Relaxed structures from a DFT study of the reaction PH3(g) → PH2* + H* (dissociative adsorption; PH2 goes to the Si atom and H to the Ge atom) at the two atoms of one dimer (bare Si and bare Ge) on clean Si0.5Ge0.5(001)-2×1, strained to the lattice of Si (−2.0%)

They can include metastable forms and reference structures, such as a clean host or a free molecule. Learned potentials proposed many of the starting structures, and made any amorphous part.

A slab (Ge56H35PSi56), relaxed in r2SCAN+rVV10 with the first 64 atoms held:
148
Lattice="15.3748 0 0 0 15.3748 0 0 0 25" pbc="T T F"
H 1.922 0.803 6.033
H 5.766 0.766 6
H 9.609 0.803 6.033
H 13.453 0.766 6
H 1.922 3.04 6.033
H 9.609 3.04 6.033
H 5.766 3.078 6
H 13.453 3.078 6
H 1.922 4.647 6.033
H 5.766 4.647 6.033
H 9.609 4.61 6
H 13.453 4.61 6
H 1.922 6.884 6.033
H 5.766 6.884 6.033
H 9.609 6.921 6
H 13.453 6.921 6
H 1.922 8.453 6
H 5.766 8.453 6
H 9.609 8.453 6
H 13.453 8.491 6.033
H 13.453 10.728 6.033
H 1.922 10.765 6
H 5.766 10.765 6
H 9.609 10.765 6
H 1.922 12.335 6.033
H 5.766 12.335 6.033
H 9.609 12.297 6
H 13.453 12.335 6.033
H 1.922 14.571 6.033
H 5.766 14.571 6.033
H 9.609 14.609 6
H 13.453 14.571 6.033
Si 1.922 1.922 7.018
Ge 5.766 1.922 7.018
Si 9.609 1.922 7.018
Ge 13.453 1.922 7.018
Si 1.922 5.766 7.018
Si 5.766 5.766 7.018
Ge 9.609 5.766 7.018
Ge 13.453 5.766 7.018
Ge 1.922 9.609 7.018
Ge 5.766 9.609 7.018
Ge 9.609 9.609 7.018
Si 13.453 9.609 7.018
Si 1.922 13.453 7.018
Si 5.766 13.453 7.018
Ge 9.609 13.453 7.018
Si 13.453 13.453 7.018
Si 0 1.922 8.424
Ge 3.844 1.922 8.424
Si 7.687 1.922 8.424
Ge 11.531 1.922 8.424
Ge 0 5.766 8.424
Si 3.844 5.766 8.424
Ge 7.687 5.766 8.424
Ge 11.531 5.766 8.424
Ge 0 9.609 8.424
Si 3.844 9.609 8.424
Si 7.687 9.609 8.424
Si 11.531 9.609 8.424
Ge 0 13.453 8.424
Ge 3.844 13.453 8.424
Si 7.687 13.453 8.424
Si 11.531 13.453 8.424
Si 7.676 0.001 9.784
Si 15.331 0.028 9.806
Ge 7.652 3.818 9.832
Si 11.583 3.842 9.831
Ge 15.315 3.817 9.85
Si 3.88 3.868 9.781
Ge 3.849 7.687 9.826
Ge 11.562 7.717 9.837
Si 15.361 7.687 9.817
Ge 3.868 11.502 9.829
Si 7.694 11.528 9.778
Si 11.547 11.534 9.781
Si 15.351 11.534 9.824
Ge 7.683 7.71 9.855
Ge 11.562 15.345 9.855
Ge 3.845 15.372 9.878
Si 1.856 0.026 11.148
Ge 1.968 3.814 11.142
Si 1.882 7.715 11.138
Si 1.898 11.509 11.117
Si 9.618 11.527 11.1
Si 9.572 15.357 11.138
Ge 9.637 3.795 11.166
Si 9.635 7.711 11.179
Si 13.487 0.011 11.288
Ge 5.722 3.845 11.309
Si 13.418 3.831 11.314
Ge 13.497 7.716 11.309
Ge 5.818 11.517 11.287
Ge 13.442 11.551 11.288
Ge 5.809 15.364 11.321
Ge 5.757 7.697 11.356
Si 1.921 1.895 12.522
Si 9.593 1.856 12.521
Ge 1.912 5.789 12.535
Ge 9.626 5.769 12.543
Si 1.901 9.626 12.465
Si 9.604 9.635 12.472
Ge 1.901 13.443 12.495
Si 9.581 13.438 12.454
Si 13.433 1.92 12.679
Si 13.475 9.635 12.743
Si 13.484 13.497 12.71
Ge 5.72 1.919 12.802
Ge 5.766 5.757 12.824
Ge 13.472 5.753 12.778
Ge 5.769 9.627 12.832
Ge 5.788 13.427 12.807
Ge 11.459 1.837 14.038
Ge 0.035 1.871 14.031
Si 0.094 9.548 13.996
Ge 11.457 9.474 14.038
Si 3.675 9.702 14.027
Si 7.858 9.734 14.03
Ge 11.453 13.636 13.995
Si 3.689 1.996 14.076
Ge 7.772 2.009 14.133
Si 0.083 5.921 14.117
Si 3.743 13.27 14.077
Si 7.835 13.314 14.058
Si 0.038 13.58 14.071
Ge 3.761 5.632 14.216
Ge 7.81 5.672 14.154
Ge 11.481 5.923 14.191
Si 0.939 3.898 14.842
Si 10.575 3.868 14.839
Si 2.794 7.695 14.806
Si 0.932 11.57 14.778
Ge 10.559 11.56 14.832
Si 8.695 15.332 14.833
Ge 2.86 15.309 14.879
Si 8.545 7.752 15.088
Si 0.57 7.772 15.517
Si 8.271 11.522 15.554
Ge 0.479 0.007 15.685
Ge 10.975 0.018 15.703
Ge 3.198 3.741 15.744
Ge 3.206 11.482 15.656
Ge 8.329 3.823 15.777
Ge 10.956 7.765 15.796
H 6.017 7.938 17.008
P 7.423 7.857 17.076
H 7.599 6.744 17.921
H 7.727 8.933 17.931

A slab (Ge56H35PSi56), relaxed in r2SCAN+rVV10 with the first 64 atoms held:
148
Lattice="15.3748 0 0 0 15.3748 0 0 0 25" pbc="T T F"
H 1.922 0.803 6.033
H 5.766 0.766 6
H 9.609 0.803 6.033
H 13.453 0.766 6
H 1.922 3.04 6.033
H 9.609 3.04 6.033
H 5.766 3.078 6
H 13.453 3.078 6
H 1.922 4.647 6.033
H 5.766 4.647 6.033
H 9.609 4.61 6
H 13.453 4.61 6
H 1.922 6.884 6.033
H 5.766 6.884 6.033
H 9.609 6.921 6
H 13.453 6.921 6
H 1.922 8.453 6
H 5.766 8.453 6
H 9.609 8.453 6
H 13.453 8.491 6.033
H 13.453 10.728 6.033
H 1.922 10.765 6
H 5.766 10.765 6
H 9.609 10.765 6
H 1.922 12.335 6.033
H 5.766 12.335 6.033
H 9.609 12.297 6
H 13.453 12.335 6.033
H 1.922 14.571 6.033
H 5.766 14.571 6.033
H 9.609 14.609 6
H 13.453 14.571 6.033
Si 1.922 1.922 7.018
Ge 5.766 1.922 7.018
Si 9.609 1.922 7.018
Ge 13.453 1.922 7.018
Si 1.922 5.766 7.018
Si 5.766 5.766 7.018
Ge 9.609 5.766 7.018
Ge 13.453 5.766 7.018
Ge 1.922 9.609 7.018
Ge 5.766 9.609 7.018
Ge 9.609 9.609 7.018
Si 13.453 9.609 7.018
Si 1.922 13.453 7.018
Si 5.766 13.453 7.018
Ge 9.609 13.453 7.018
Si 13.453 13.453 7.018
Si 0 1.922 8.424
Ge 3.844 1.922 8.424
Si 7.687 1.922 8.424
Ge 11.531 1.922 8.424
Ge 0 5.766 8.424
Si 3.844 5.766 8.424
Ge 7.687 5.766 8.424
Ge 11.531 5.766 8.424
Ge 0 9.609 8.424
Si 3.844 9.609 8.424
Si 7.687 9.609 8.424
Si 11.531 9.609 8.424
Ge 0 13.453 8.424
Ge 3.844 13.453 8.424
Si 7.687 13.453 8.424
Si 11.531 13.453 8.424
Si 7.677 0 9.785
Si 15.331 0.028 9.806
Ge 7.652 3.818 9.831
Si 11.583 3.842 9.831
Ge 15.315 3.817 9.85
Si 3.88 3.868 9.781
Ge 3.849 7.687 9.826
Ge 11.561 7.717 9.837
Si 15.36 7.687 9.817
Ge 3.867 11.503 9.829
Si 7.693 11.528 9.778
Si 11.546 11.534 9.781
Si 15.35 11.534 9.824
Ge 7.683 7.71 9.855
Ge 11.562 15.345 9.855
Ge 3.845 15.372 9.878
Si 1.856 0.026 11.147
Ge 1.969 3.814 11.142
Si 1.881 7.716 11.139
Si 1.898 11.513 11.117
Si 9.618 11.527 11.1
Si 9.572 15.356 11.139
Ge 9.638 3.795 11.164
Si 9.634 7.71 11.18
Si 13.487 0.011 11.288
Ge 5.722 3.843 11.308
Si 13.418 3.831 11.314
Ge 13.497 7.716 11.309
Ge 5.818 11.517 11.287
Ge 13.441 11.551 11.289
Ge 5.809 15.363 11.321
Ge 5.757 7.697 11.355
Si 1.921 1.895 12.521
Si 9.594 1.856 12.52
Ge 1.914 5.789 12.536
Ge 9.626 5.768 12.543
Si 1.901 9.628 12.463
Si 9.602 9.636 12.471
Ge 1.901 13.445 12.499
Si 9.581 13.437 12.456
Si 13.434 1.92 12.679
Si 13.473 9.635 12.742
Si 13.484 13.497 12.712
Ge 5.72 1.918 12.802
Ge 5.766 5.756 12.822
Ge 13.471 5.753 12.778
Ge 5.768 9.627 12.831
Ge 5.788 13.427 12.808
Ge 11.459 1.838 14.037
Ge 0.036 1.871 14.03
Ge 11.455 9.477 14.037
Si 0.093 9.552 13.992
Si 3.674 9.698 14.024
Si 7.856 9.735 14.029
Ge 11.453 13.637 13.997
Si 3.689 1.991 14.074
Ge 7.773 2.008 14.131
Si 0.082 5.919 14.116
Si 3.744 13.266 14.08
Si 7.835 13.312 14.061
Si 0.038 13.583 14.075
Ge 3.764 5.627 14.219
Ge 7.809 5.669 14.154
Ge 11.481 5.923 14.191
Si 0.942 3.898 14.841
Si 10.574 3.869 14.839
Si 2.796 7.69 14.804
Si 0.933 11.572 14.777
Ge 10.557 11.562 14.834
Si 8.695 15.33 14.833
Ge 2.86 15.304 14.881
Si 8.541 7.751 15.083
Si 0.571 7.773 15.51
Si 8.268 11.519 15.558
Ge 0.479 0.01 15.688
Ge 10.974 0.02 15.704
Ge 3.2 3.736 15.743
Ge 3.206 11.477 15.656
Ge 8.329 3.821 15.777
Ge 10.95 7.767 15.793
P 7.448 7.84 17.089
H 6.043 7.951 17.06
H 7.62 6.697 17.892
H 7.796 8.883 17.969

A slab (Ge56H35PSi56), relaxed in r2SCAN+rVV10 with the first 64 atoms held:
148
Lattice="15.3748 0 0 0 15.3748 0 0 0 25" pbc="T T F"
H 1.922 0.803 6.033
H 5.766 0.766 6
H 9.609 0.803 6.033
H 13.453 0.766 6
H 1.922 3.04 6.033
H 9.609 3.04 6.033
H 5.766 3.078 6
H 13.453 3.078 6
H 1.922 4.647 6.033
H 5.766 4.647 6.033
H 9.609 4.61 6
H 13.453 4.61 6
H 1.922 6.884 6.033
H 5.766 6.884 6.033
H 9.609 6.921 6
H 13.453 6.921 6
H 1.922 8.453 6
H 5.766 8.453 6
H 9.609 8.453 6
H 13.453 8.491 6.033
H 13.453 10.728 6.033
H 1.922 10.765 6
H 5.766 10.765 6
H 9.609 10.765 6
H 1.922 12.335 6.033
H 5.766 12.335 6.033
H 9.609 12.297 6
H 13.453 12.335 6.033
H 1.922 14.571 6.033
H 5.766 14.571 6.033
H 9.609 14.609 6
H 13.453 14.571 6.033
Si 1.922 1.922 7.018
Ge 5.766 1.922 7.018
Si 9.609 1.922 7.018
Ge 13.453 1.922 7.018
Si 1.922 5.766 7.018
Si 5.766 5.766 7.018
Ge 9.609 5.766 7.018
Ge 13.453 5.766 7.018
Ge 1.922 9.609 7.018
Ge 5.766 9.609 7.018
Ge 9.609 9.609 7.018
Si 13.453 9.609 7.018
Si 1.922 13.453 7.018
Si 5.766 13.453 7.018
Ge 9.609 13.453 7.018
Si 13.453 13.453 7.018
Si 0 1.922 8.424
Ge 3.844 1.922 8.424
Si 7.687 1.922 8.424
Ge 11.531 1.922 8.424
Ge 0 5.766 8.424
Si 3.844 5.766 8.424
Ge 7.687 5.766 8.424
Ge 11.531 5.766 8.424
Ge 0 9.609 8.424
Si 3.844 9.609 8.424
Si 7.687 9.609 8.424
Si 11.531 9.609 8.424
Ge 0 13.453 8.424
Ge 3.844 13.453 8.424
Si 7.687 13.453 8.424
Si 11.531 13.453 8.424
Si 7.671 0.002 9.782
Si 15.331 0.028 9.804
Ge 7.648 3.818 9.832
Si 11.576 3.847 9.838
Ge 15.315 3.816 9.849
Si 3.879 3.868 9.783
Ge 3.852 7.687 9.826
Ge 11.558 7.717 9.842
Si 15.363 7.687 9.817
Ge 3.871 11.502 9.829
Si 7.69 11.528 9.773
Si 11.546 11.532 9.781
Si 15.355 11.534 9.822
Ge 7.683 7.708 9.854
Ge 11.559 15.344 9.855
Ge 3.845 15.372 9.878
Si 1.855 0.028 11.146
Ge 1.967 3.814 11.144
Si 1.885 7.718 11.138
Si 1.902 11.513 11.117
Si 9.612 11.532 11.091
Si 9.565 15.36 11.133
Ge 9.625 3.806 11.177
Si 9.628 7.722 11.187
Si 13.488 0.008 11.284
Ge 5.722 3.839 11.312
Si 13.419 3.827 11.313
Ge 13.5 7.713 11.308
Ge 5.821 11.515 11.287
Ge 13.448 11.549 11.283
Ge 5.809 15.357 11.322
Ge 5.762 7.697 11.357
Si 9.583 13.444 12.441
Si 1.922 1.894 12.524
Si 9.593 1.858 12.517
Ge 1.925 5.791 12.532
Si 1.916 9.629 12.464
Si 9.61 9.643 12.472
Ge 1.91 13.447 12.495
Ge 9.636 5.789 12.575
Si 13.44 1.916 12.677
Si 13.493 9.634 12.737
Si 13.492 13.494 12.705
Ge 5.725 1.911 12.804
Ge 13.496 5.747 12.776
Ge 5.774 5.755 12.823
Ge 5.787 9.624 12.833
Ge 5.806 13.421 12.809
Ge 11.44 13.624 13.944
Ge 11.464 1.837 14.027
Ge 0.036 1.861 14.037
Si 0.106 9.541 13.995
Ge 11.457 9.507 13.994
Si 3.69 9.697 14.026
Si 3.692 1.99 14.075
Ge 7.781 1.986 14.131
Si 0.102 5.912 14.115
Si 7.857 9.742 14.064
Si 3.756 13.267 14.075
Si 7.855 13.273 14.063
Si 0.043 13.572 14.068
Ge 3.769 5.628 14.215
Ge 7.775 5.658 14.227
Ge 11.52 5.903 14.202
Si 0.952 3.886 14.841
Si 2.817 7.692 14.817
Si 0.952 11.564 14.765
Si 8.702 15.301 14.813
Si 10.584 3.862 14.852
Si 8.703 7.726 14.858
Ge 2.869 15.301 14.882
Ge 10.687 11.573 15.025
Si 0.585 7.765 15.516
Si 8.283 11.517 15.621
Ge 3.208 3.736 15.743
Ge 10.974 7.782 15.738
Ge 3.219 11.479 15.652
Ge 0.483 15.37 15.685
Ge 10.982 15.373 15.667
Ge 8.338 3.786 15.798
P 11.81 11.604 17.143
H 13.218 11.637 17.115
H 11.582 10.491 17.974
H 11.532 12.671 18.017
